Q: What does r²SCAN+rVV10 give for wurtzite GaN with Sr on 25% of the cation sites and Si on 25% of the cation sites (stress-free, one quasi-random Ga24Sr12Si12N48 cell)?
A: The effective coordination number (ECN) of Ga is 3.8, the average bond distance of Ga to its bonded neighbors is 1.961 angstrom, the effective coordination number (ECN) of Sr is 4.3, the average bond distance of Sr to its bonded neighbors is 2.466 angstrom, the effective coordination number (ECN) of Si is 3.6 and the average bond distance of Si to its bonded neighbors is 1.751 angstrom.